DFT results

Formula & Symmetry & Functional & Result & experimental value \\
\hline
Se$_{4}$SCl$_{2}$ & P1, No. 1 & r2SCAN+rVV10 & total magnetic moment per atom 0.00 μ_B/atom & - \\
K2Cu8S7 & Imm2 & r2SCAN & formation enthalpy -0.49 eV atom⁻¹ & - \\
Hf$_{2}$CuAuIn$_{2}$ & P$\bar{4}$m2, No. 115 & r2SCAN & total magnetic moment per atom 0.00 μ_B/atom & - \\
Cr3Ru5As4 & Pm & PBE & theoretical density 9.11 g/cm3; energy above the convex hull of competing phases 84 meV atom⁻¹; atomisation energy per atom 4.94 eV atom⁻¹; density of states at the Fermi energy 0.37 per eV per atom & - \\
La2CdTe4 & Fd-3m & HSE06 & theoretical electronic band gap 0.71 eV & - \\
BeB2Se4 & I-42m & r2SCAN & total magnetic moment per atom 0.00 μ_B/atom & - \\
LiBF$_{4}$ & Cmcm, No. 63 & PBE0 & formation enthalpy -3.10 eV atom⁻¹ & LiBF4 (P3121): formation enthalpy = -1838.4 kJ/mol (298 K) \\
LiCdI$_{3}$ & P3m1, No. 156 & HSE06 & theoretical min. direct gap 3.00 eV & - \\
RbZn$_{2}$PS & I4mm, No. 107 & G0W0 with the Bethe-Salpeter equation (from r2SCAN) & theoretical optical bandgap at the G0W0/BSE level 2.89 eV; lowest direct exciton energy (G0W0+BSE) 2.93 eV; theoretical exciton binding energy included in the optical gap 0.24 eV & - \\
CsLa2BiO6 & F-43m & HSE06 & theoretical electronic band gap 3.89 eV & - \\
KCuCl$_{2}$ & C2/m, No. 12 & HSE06 & theoretical electronic band gap 4.44 eV & - \\
NiO(OH) & Cm & r2SCAN+U+rVV10 & largest local moment 1.00 μ_B; net magnetization 0.36 T; energy of the lowest non-ferromagnetic order relative to the ferromagnetic state 3 meV per magnetic atom & - \\
SnOsS & P2$_{1}$/c, No. 14 & HSE06 & theoretical min. direct gap 0.78 eV & - \\
MnV2O5 & P1 & r2SCAN+U & mean atomic volume 10.4 Å^3/atom & - \\
NiNbF6 & P-1 & r2SCAN+U & theoretical min. direct gap 0.82 eV & - \\
CsMnI$_{3}$ & P6$_{3}$/mmc, No. 194 & a test of r2SCAN+rVV10's magnetic order (no splitting calculated) & average altermagnetic spin splitting (HSE06) 0.000 eV & - \\
BaNi2S2 & I4/mmm & PBE & total magnetic moment per atom 0.00 μ_B/atom & - \\
cubic K$_{2}$TeCl$_{6}$ & - & HSE06 & theoretical electronic band gap 3.20 eV & - \\
BaCuInP$_{2}$ & I$\bar{4}$m2, No. 119 & r2SCAN+rVV10 & formation enthalpy -0.66 eV atom⁻¹ & - \\
Ta$_{4}$VC$_{5}$ & C2/m, No. 12 & r2SCAN+rVV10 & total magnetic moment per atom 0.00 μ_B/atom & - \\
Au$_{6}$SeS$_{3}$ & P2, No. 3 & r2SCAN+D4 & formation enthalpy -0.05 eV atom⁻¹ & - \\
Rb2CuRhI6 & Fm-3m & r2SCAN+rVV10 & mean atomic volume 33.8 Å^3/atom & - \\
CsK2AuO2 & Pnma & r2SCAN & formation enthalpy -1.17 eV atom⁻¹ & - \\
Ba$_{2}$Mg$_{14}$Pd$_{3}$ & R$\bar{3}$m, No. 166 & r2SCAN & formation enthalpy -0.29 eV atom⁻¹ & - \\